First-principles data

We ran optB88-vdW on IrAuAg2 (Pmm2, #25) (remark: doubtful) and found that its mean Fermi velocity ⟨v_F⟩ is 4.459 10⁵ m/s.

When CrNbCN (R3m) is calculated with DFT (PBE), the mean Fermi velocity ⟨v_F⟩ is 4.023 10⁵ m/s and the max. atomic spin moment m_s is 2.094 μB.